| Formula | Case | Method | Remark | Result |
|---|---|---|---|---|
| amorphous indium gallium zinc oxide with an atomic ratio of In:Ga:Zn = 1:4:1 | Ga atom (bonded to 5 O; 2.60 Å from the defect) at interstitial H (charge +1; as a hydroxyl; nearest metals Ga at 2.4 Å, Ga at 2.5 Å, Ga at 2.6 Å, Ga at 2.6 Å and In at 2.7 Å) | LAK on r2SCAN geometries | such values missed their lab check; a learned potential made the glass | quadrupole coupling C_Q of ⁷¹Ga 7.6 MHz |
| amorphous InGaZnO4 cooled from the melt at 3 K/ps | Ga atom (bonded to 4 O at 1.84 to 1.91 Å), sample 8, generated by quenching, no defect introduced | LAK on r2SCAN geometries | such values missed their lab check; a learned potential made the glass | quadrupole coupling C_Q of ⁷¹Ga -20.7 MHz |
| amorphous indium gallium zinc oxide with an atomic ratio of In:Ga:Zn = 2:3:1 | Ga atom (bonded to 5 O; 3.41 Å from the defect) at interstitial H (charge -1; as H on metal; nearest metals Ga at 1.8 Å, In at 2.0 Å, Ga at 2.8 Å, Ga at 3.0 Å and Ga at 3.2 Å) | HSE06 on r2SCAN geometries | such values missed their lab check; a learned potential made the glass; usually not the lowest form at this charge | quadrupole coupling C_Q of ⁷¹Ga -11.4 MHz |
| amorphous indium gallium zinc oxide with an atomic ratio of In:Ga:Zn = 5:1:6 | Ga atom (bonded to 4 O; 2.74 Å from the defect) at interstitial H (charge -1; as a hydroxyl; nearest metals Zn at 2.3 Å, Zn at 2.3 Å, Zn at 2.5 Å, In at 2.6 Å and Ga at 2.7 Å) | LAK on r2SCAN geometries | such values missed their lab check; a learned potential made the glass; it may ionize in a larger cell; metals trap two of the electrons, and in HSE06 such forms are almost never as stable as charge +1; includes a lasting rearrangement of the glass | quadrupole coupling C_Q of ⁷¹Ga -9.4 MHz |
| amorphous In-Ga-Zn oxide (In:Ga:Zn = 1:3:2) | Ga atom (bonded to 4 O at 1.81 to 1.88 Å), defect-free, quenched sample 5 | LAK on r2SCAN geometries | such values missed their lab check; a learned potential made the glass | quadrupole coupling C_Q of ⁷¹Ga -18.5 MHz |
| amorphous In-Ga-Zn oxide (In:Ga:Zn = 1:3:6) | Ga atom (with a share of the trapped electrons; neighbours O at 1.84, 1.93 and 1.95 Å; nearest metal Zn at 2.34 Å; 1.53 Å from the defect) at an O vacancy (charge 0; the missing O was bonded to 1 Ga and 2 Zn; nearest metals Ga at 1.5 Å, Zn at 1.6 Å, Zn at 2.6 Å, Ga at 2.9 Å and Zn at 3.7 Å) | HSE06 on r2SCAN geometries | such values missed their lab check; a learned potential made the glass; includes a lasting rearrangement of the glass | quadrupole coupling C_Q of ⁷¹Ga -32.9 MHz; field-gradient asymmetry η 0.21 |
| In-Ga-O in the amorphous phase (In:Ga at. ratio 1:5) | Ga atom (bonded to 6 O at 1.89 to 2.16 Å), sample 1, generated by quenching, no defect introduced | HSE06 on r2SCAN geometries | such values missed their lab check; a learned potential made the glass | quadrupole coupling C_Q of ⁷¹Ga -5.3 MHz |
| am-Ga2O3 | Ga atom (bonded to 4 O; 3.90 Å from the defect) at an O vacancy (charge 0; the missing O was bonded to 4 Ga; nearest metals Ga at 1.5 Å, Ga at 1.8 Å, Ga at 2.3 Å, Ga at 2.3 Å and Ga at 3.4 Å) | LAK on r2SCAN geometries | such values missed their lab check; a learned potential made the glass | quadrupole coupling C_Q of ⁷¹Ga -19.2 MHz |
| In-Ga-O in the amorphous phase (In:Ga at. ratio 1:1) | Ga atom (bonded to 5 O; 3.93 Å from the defect) at interstitial H (charge -1; as a hydroxyl; nearest metals Ga at 2.4 Å, In at 2.6 Å, In at 2.7 Å, Ga at 2.8 Å and Ga at 2.9 Å) | LAK on r2SCAN geometries | such values missed their lab check; a learned potential made the glass; the structure isn't a minimum in HSE06; metals trap two of the electrons, and in HSE06 such forms are almost never as stable as charge +1; includes a lasting rearrangement of the glass | quadrupole coupling C_Q of ⁷¹Ga -11.4 MHz |
| amorphous indium gallium zinc oxide with an atomic ratio of In:Ga:Zn = 2:2:1 | Ga atom (bonded to 5 O at 1.88 to 2.22 Å), sample 3, generated by quenching, no defect introduced | r2SCAN with semicore states | such values missed their lab check; a learned potential made the glass | quadrupole coupling C_Q of ⁷¹Ga -29.3 MHz |
| amorphous In-Ga oxide (In:Ga = 2:1) | Ga atom (bonded to 4 O at 1.83 to 1.90 Å), defect-free, quenched sample 1 | r²SCAN | such values missed their lab check; a learned potential made the glass | quadrupole coupling C_Q of ⁷¹Ga -15.8 MHz; field-gradient asymmetry η 0.74 |
| amorphous Ga-Zn oxide (Ga:Zn = 5:1) | Ga atom (with a share of the trapped electrons; neighbours O at 1.86, 1.88 and 1.98 Å; nearest metal Ga at 2.38 Å; 1.7 Å from the defect) at an O vacancy holding one H (charge -1; as H on metal; the missing O was bonded to 2 Ga and 2 Zn; nearest metals Ga at 1.4 Å, Ga at 1.7 Å, Ga at 2.1 Å, Ga at 3.0 Å and Ga at 3.6 Å) | LAK on r2SCAN geometries | such values missed their lab check; a learned potential made the glass; metals trap two of the electrons, and in HSE06 such forms are almost never as stable as charge +1 | quadrupole coupling C_Q of ⁷¹Ga -29.7 MHz; field-gradient asymmetry η 0.70 |
| amorphous In-Ga-Zn oxide (In:Ga:Zn = 2:1:2) | Ga atom (bonded to 5 O; 3.52 Å from the defect) at an O vacancy holding one H (charge -1; as H on metal; the missing O was bonded to 1 In, 1 Ga and 1 Zn; nearest metals Ga at 1.9 Å, Zn at 1.9 Å, In at 2.2 Å, In at 3.5 Å and Ga at 3.5 Å) | LAK on r2SCAN geometries | such values missed their lab check; a learned potential made the glass; it may ionize in a larger cell; metals trap two of the electrons, and in HSE06 such forms are almost never as stable as charge +1 | quadrupole coupling C_Q of ⁷¹Ga 11.6 MHz |
| amorphous Ga-Zn oxide (Ga:Zn = 1:1) | Ga atom (bonded to 4 O at 1.84 to 1.89 Å) (the lower in coupling of 2 such), defect-free, quenched sample 2 | HSE06 on r2SCAN geometries | such values missed their lab check; a learned potential made the glass | quadrupole coupling C_Q of ⁷¹Ga -17.3 MHz |
| amorphous indium gallium zinc oxide with an atomic ratio of In:Ga:Zn = 3:1:2 | Ga atom (with a share of the trapped electrons; neighbours O at 1.88, 1.94 and 2.00 Å; nearest metal Zn at 2.42 Å; 4.23 Å from the defect) at interstitial H (charge -1; as a hydroxyl; nearest metals Zn at 2.4 Å, Zn at 2.4 Å, Zn at 2.5 Å, In at 2.8 Å and In at 2.9 Å) | HSE06 on r2SCAN geometries | such values missed their lab check; a learned potential made the glass; metals trap two of the electrons, and in HSE06 such forms are almost never as stable as charge +1 | quadrupole coupling C_Q of ⁷¹Ga -30.0 MHz; field-gradient asymmetry η 0.58 |
| In-Ga-O in the amorphous phase (In:Ga at. ratio 1:2) | Ga atom (bonded to 4 O; 3.27 Å from the defect) at an O vacancy (charge 0; the missing O was bonded to 4 In; nearest metals In at 1.9 Å, In at 2.1 Å, In at 2.2 Å, Ga at 3.3 Å and In at 3.6 Å) | HSE06 on r2SCAN geometries | such values missed their lab check; a learned potential made the glass | quadrupole coupling C_Q of ⁷¹Ga 5.2 MHz |
| amorphous indium gallium zinc oxide with an atomic ratio of In:Ga:Zn = 1:1:2 | Ga atom (bonded to 5 O; to 4 O without the defect; 3.75 Å from the defect) at an O vacancy (charge +2; the missing O was bonded to 2 Ga and 1 Zn; nearest metals Zn at 1.9 Å, Ga at 2.2 Å, Zn at 2.5 Å, Zn at 2.6 Å and Ga at 2.9 Å) | r²SCAN | such values missed their lab check; a learned potential made the glass; includes a lasting rearrangement of the glass | quadrupole coupling C_Q of ⁷¹Ga 17.4 MHz; field-gradient asymmetry η 0.59 |
| amorphous indium gallium zinc oxide with an atomic ratio of In:Ga:Zn = 1:2:1 | Ga atom (bonded to 5 O; to 4 O without the defect; 3.86 Å from the defect) at an O vacancy holding one H (charge +1; as H on metal; the missing O was bonded to 3 Ga; nearest metals Ga at 1.7 Å, Ga at 2.7 Å, Zn at 3.2 Å, Ga at 3.3 Å and Zn at 3.5 Å) | r²SCAN | such values missed their lab check; a learned potential made the glass | quadrupole coupling C_Q of ⁷¹Ga 13.7 MHz; field-gradient asymmetry η 0.88 |